Computed values

compound  space group  functional  net magnetization [Bohr magnetons per atom]
Sn<sub>8</sub>Ge<sub>3</sub>Si  P-4  r²SCAN  0.00